With DFT (PBEsol), we obtain for hcp Ru asymmetric 22° GB (10 -9 -1 7)/(5 -11 6 7) with interstitial O (rank 2 among 136 sites, lowest MLIP energy first, solute density 0.84 nm⁻²) (remark: not checked against measurements) a segregation energy from its most stable site in bulk Ru (negative if bound) of -2.51 eV.